Crystal  Method  Remark  E − E$_{WZ}$ [meV atom⁻¹]
rocksalt CuCl  LDA  doubtful: it includes the strain energy of another functional's geometry  154.3